Calculations on NaTiP2O7 (space group P21/c) with r2SCAN+U yield an effective mass of electrons of 15.00 m₀.
Calculations on monoclinic Rh₂GaAl₈ (space group C2/m, No. 12) with r2SCAN yield a CIE 1976 lightness of 82, a CIELAB a* of 1, a CIE b* of -2 and a C* of 3.
With r2SCAN, we obtain for rhombohedral Pa₂PoO₇ (space group R-3m, No. 166) a m* of holes parallel to the (001) plane of 2.7 m₀ and a hole mass parallel to the c-axis of 1.3 m₀.
Calculations on monoclinic LiYb₂IrO₆ (space group P2₁/c, No. 14) with r2SCAN yield a minimum Ir–O interatomic distance of 1.94 Å, a minimum Li–O interatomic distance of 2.05 Å and a minimum Yb–O interatomic distance of 2.22 Å.
Calculations on orthorhombic Na₅TiCl₈ (space group Cmmm, No. 65) with HSE06 yield a calculated band gap of 2.85 eV.
With r2SCAN+rVV10, we obtain for orthorhombic Cs₂MnPo₂ (space group Ibam, No. 72) a magnitude of the Mn quadrupole coupling constant of 7.48 MHz, a highest zero-field quadrupole resonance frequency of the Mn nuclei of 2.01 MHz, a principal component of the electric field gradient at the polonium site of -22.2 ×10²¹ V/m² and an asymmetry parameter of the electric field gradient at Po of 0.22.
With r2SCAN+U, we obtain for monoclinic Na₄NpO₂(CO₃)₃ (space group Cc, No. 9) a width of the fully spin-polarized energy window below the VBM of 0.15 eV and an absolute difference between majority- and minority-spin CBM energies of 0.32 eV.
Calculations on Ba4CaSn3O12 (space group Im-3m) with r2SCAN yield a calculated electronic band gap E_g with SOC included of 0.00 eV.
Calculations on tetragonal Hf₃Pt₄Sb₄ (space group I-42m, No. 121) with r2SCAN yield a minimum Hf–Pt interatomic distance of 2.67 Å and a minimum Pt–Sb interatomic distance of 2.70 Å.
Calculations on ScB3O6 (space group C2) with r2SCAN yield a shear modulus of elasticity of 25.7 GPa, a Young's modulus of 69.7 GPa, a transverse contraction ratio of 0.35, a mass density of 2.51 g cm⁻³, a B of 55.3 GPa and a universal anisotropy index A^U of 12.
With r2SCAN, we obtain for tetragonal Sc₅Pt₄Cu (space group P4/mmm, No. 123) an intensity reflection coefficient at 450 nm of 21 %, an intensity reflection coefficient at 550 nm of 47 %, an intensity reflection coefficient at 633 nm of 63 % and an intensity reflection coefficient at 650 nm of 65 %.
With r2SCAN+U, we obtain for tetragonal CaMn₆SiO₁₂ (space group I4₁/acd, No. 142) a ⟨V_Bader⟩(Ca) of 10.5 Å^3, a ⟨V_Bader⟩(Mn) of 8.3 Å^3, a ⟨V_Bader⟩(Si) of 2.7 Å^3 and a ⟨V_Bader⟩(O) of 12.5 Å^3.
Calculations on Cu(HSO4)2 (space group P21/c) with r2SCAN yield a valence-band effective DOS at room temperature of 9.3e+19 cm^-3, an energy offset ΔE to the next same-spin valence band of 0.18 eV and an energy separation between the spin-up and spin-down valence-band maxima of 0.52 eV.
With r2SCAN+rVV10, we obtain for monoclinic C₈H₁₀N₄OS₂ (space group P2₁, No. 4) an enthalpy of formation of -0.06 eV per atom.
With r2SCAN, we obtain for Sc8ZrN6 (space group R-3) a 15 component of the elastic stiffness tensor in Voigt notation of -12.2 GPa.
With r2SCAN, we obtain for trigonal YSiBO₅ (space group P3₁21, No. 152) a shear modulus of elasticity of 54.0 GPa, a Young's modulus of 145 GPa, a transverse contraction ratio of 0.35, a mass density of 4.13 g cm⁻³, a B of 159 GPa and a universal anisotropy index A^U of 1.7.
Calculations on tetragonal Ba₂BiCu₃O₆ (space group P4/mmm, No. 123) with r2SCAN+U yield a magnitude of the Bi quadrupole coupling constant of 53.0 MHz and a highest zero-field quadrupole resonance frequency of the Bi nuclei of 8.84 MHz.
With HSE06, we obtain for rhombohedral SrThN₂ (space group R-3m, No. 166) a calculated direct gap E_g^dir of 1.90 eV, a calculated electronic band gap E_g with SOC included of 1.57 eV and a calculated minimum vertical band gap in the presence of SOC of 1.57 eV.
With r2SCAN+rVV10, we obtain for C10H14CuN4O12 (space group P-1) a mean atomic volume of 9.0 Å³ per atom.
Calculations on Nb2Au3 (space group I4/mmm) with r2SCAN yield a B_0 of 179 GPa.
With r2SCAN, we obtain for Cu2HfIn (space group Fm-3m) a B_0 of 137 GPa.
Calculations on orthorhombic GaSI (space group Pca2₁, No. 29) with r2SCAN+rVV10 yield an electron effective mass along the c axis of 0.37 m₀, an electron m* (∥ b) of 0.59 m₀ and an electron effective mass along [100] of 0.76 m₀.
Calculations on orthorhombic Tb₂Ni₃Si₅ (space group Ibam, No. 72) with r2SCAN yield a DOS at the Fermi level of 0.24 per eV per atom.
Calculations on cubic Ba₂AlPaO₆ (space group Fm-3m, No. 225) with r2SCAN shifted to the HSE06 gap yield a long-wavelength index of refraction of 1.97, an electronic dielectric constant of 3.90, a n(589 nm) of 2.00, an Abbe number V_d of 45, a lowest photon energy with direct absorption coefficient α_dir ≥ 1 μm⁻¹ of 5.19 eV and a calculated absorption edge offset above E_g of 0.06 eV.